Simulation summary

r²SCAN predicts that Al_Ga + H near the interface of amorphous SiO₂ on amorphous InGaZnO₄ (distance from interface 1 into the amorphous InGaZnO₄: 0.3 Å) (remark: one site in one model; not checked against measurements) has a reaction energy of passivation with H₂ as the atomic reservoir, EF at midgap of amorphous InGaZnO₄ (negative if exothermic) of -1.62 eV. r²SCAN gives a Si dangling bond (backed by two O and one Si) with added H near the interface of SiO2 on Si(110) (distance from interface 1 into the amorphous SiO₂: 1.4 Å) (remark: one site in one model; a lower structure may be missing; the same calculation in HSE06 missed its lab check) a reaction energy ΔE for passivation with a reservoir of H₂ molecules (Fermi level in the middle of the silicon band gap, negative when exothermic) of -1.50 eV. HISS predicts that the Ga_In-H complex near the amorphous Al₂O₃/bixbyite In₂O₃(001) interface (in bixbyite In₂O₃, 3.7 Å from interface 1) (remark: one site in one model; not checked against measurements) has a passivation reaction energy with respect to H₂ molecules, with the Fermi level at midgap of bixbyite In₂O₃ (negative = exothermic) of -1.69 eV. HISS gives a silicon dangling bond (three carbon neighbors) with added hydrogen near the interface between SiO₂ and the polar faces of 4H-SiC (model 2) (0.8 Å into the 4H-SiC from its (0001) silicon-face interface with SiO₂ (interface 1)) (remark: one site in one model; a lower structure may be missing; the same calculation in HSE06 missed its lab check) a reaction energy ΔE for passivation with H₂ molecules as the atom reservoir (ΔE < 0 if exothermic, EF at midgap in 4H-SiC) of -1.33 eV. HSE predicts that near-interfacial V_O defect with one H atom added, a-HfO₂ on a-In₃GaZn₂O₈ (distance from interface 2 into the amorphous HfO₂: 0.0 Å) (remark: one site in one model; includes a wider rearrangement of the stack; a lower structure may be missing; the passivant doesn't stay bonded at the defect; not checked against measurements) has a reaction energy of passivation with H₂ as the atomic reservoir, EF at midgap of amorphous In₃GaZn₂O₈ (negative if exothermic) of -1.89 eV. HSE predicts that O-deficient site (V_O) with 2 H added, close to the a-Al₂O₃/a-InGa₃Zn₂O₈ interface (distance from interface 2 into the amorphous Al₂O₃: 0.4 Å) (remark: one site in one model; includes a wider rearrangement of the stack; a lower structure may be missing; the passivant doesn't stay bonded at the defect; an unsure charge correction; not checked against measurements) has a reaction energy of passivation with H₂ as the atomic reservoir, EF at midgap of amorphous InGa₃Zn₂O₈ (negative if exothermic) of -2.93 eV.